Calculated properties

Q: What does HSE06 give for a neutral phosphorus self-interstitial in Ba3Cu4P4 (#164) (33 atoms per supercell)?
A: The D(E) averaged from about 0.4 eV below to about 0.4 eV above E_F is 0.216 states/eV per atom.

Q: What does PBEsol give for a neutral Mn-on-Cr antisite in a sheet of CrMnSe4 (36-atom cell)?
A: The D(E) averaged from about 0.4 eV below to about 0.4 eV above E_F is 0.449 states/eV per atom, the spin polarisation of the electronic states near the Fermi level is 26.69 %, the net μ_spin per cell is 30.91 μB and the largest on-site spin moment is 2.834 μB.

Task: estimate the r2SCAN result for Ta2NbN3 (#174).
Answer: D(E) averaged from about 0.4 eV below to about 0.4 eV above E_F 0.111 states/eV per atom

Task: estimate the r2SCAN+rVV10 result for Mg4In2N (I41/amd).
Answer: D(E) averaged from about 0.4 eV below to about 0.4 eV above E_F 0.156 states/eV per atom